## Li3NbO4 (P-3m1)
r2SCAN meta-GGA results
energy above competing phases: 32 meV/atom

## Tl3BiTe3 (R3c)
r2SCAN+rVV10 results
energy above competing phases: 21 meV/atom

## Be3P2 (P42/nmc)
r2SCAN meta-GGA results
energy above competing phases: -91 meV/atom

## RbFeZnP2 (Cccm)
r2SCAN meta-GGA results
energy above competing phases: 15 meV/atom

## FePO4 (C222)
r2SCAN meta-GGA results
energy above competing phases: 37 meV/atom

## P (Pm-3m)
GGA-PBE results
energy above competing phases: 128 meV/atom

## CsCuF6 (Pnnm)
r2SCAN meta-GGA results
energy above competing phases: 22 meV/atom

## ZrNiRu2B2 (Cmmm)
r2SCAN meta-GGA results
energy above competing phases: -11 meV/atom
states at Fermi level: 0.43 per eV per atom

## Cs2AgAsCl6 (P4mm)
r2SCAN+rVV10 results
energy above competing phases: 15 meV/atom

## V2MoO6F4 (P21)
r2SCAN+rVV10 results
energy above competing phases: 39 meV/atom
states at Fermi level: 0.11 per eV per atom

## CaCO3 (P3221)
r2SCAN meta-GGA results
energy above competing phases: 12 meV/atom

## ordered Sb2Se0.5S2.5 (P1)
r2SCAN+rVV10 results
energy above competing phases: 45 meV/atom

## Cs3InH6 (R-3m)
r2SCAN meta-GGA results
energy above competing phases: 34 meV/atom

## (N4H4)(Cl2)2 (P-1)
r2SCAN+rVV10 results
energy above competing phases: 386 meV/atom

## Al3SbSe4 (C2/m)
r2SCAN+rVV10 results
energy above competing phases: 35 meV/atom

## K2Tl8Se5 (C2)
r2SCAN+rVV10 results
energy above competing phases: 22 meV/atom

## ZrRh (Pm-3m)
GGA-PBE results
energy above competing phases: 59 meV/atom

## Lu3Ni2TaO9 (P21/c)
r2SCAN+U results
energy above competing phases: 42 meV/atom

## Sr(OH)F (Cm)
r2SCAN+rVV10 results
energy above competing phases: 38 meV/atom

## La2GdO4Br (P4/mmm)
r2SCAN+rVV10 results
energy above competing phases: 74 meV/atom

## MoClF2 (I41/amd)
r2SCAN+U results
energy above competing phases: 26 meV/atom

## LiZn2AlTe4 (I-42m)
r2SCAN+rVV10 results
energy above competing phases: 8 meV/atom

## Na2Ac2V3O10 (I4/mmm)
r2SCAN+U results
energy above competing phases: 64 meV/atom

## Cs4CdBi2 (P42/mnm)
r2SCAN+rVV10 results
energy above competing phases: 46 meV/atom

## Fe3VO6 (Pna21)
r2SCAN+U results
energy above competing phases: 30 meV/atom

## Ca2IrSi2 (Immm)
r2SCAN meta-GGA results
energy above competing phases: 13 meV/atom
states at Fermi level: 0.46 per eV per atom

## Li2Sr4Mg6N7 (P3m1)
r2SCAN+rVV10 results
energy above competing phases: 48 meV/atom
states at Fermi level: 0.07 per eV per atom

## NaMnF4 (C2/m)
r2SCAN+rVV10 results
energy above competing phases: 20 meV/atom

## Ni3V2S6 (P-31m)
r2SCAN meta-GGA results
energy above competing phases: 36 meV/atom
states at Fermi level: 0.13 per eV per atom

## RhPSe (P213)
r2SCAN+rVV10 results
energy above competing phases: 19 meV/atom

## MnFeP2 (P21/m)
r2SCAN meta-GGA results
energy above competing phases: 17 meV/atom
states at Fermi level: 0.30 per eV per atom

## NaSrFe2O6 (Fm-3m)
r2SCAN meta-GGA results
energy above competing phases: 72 meV/atom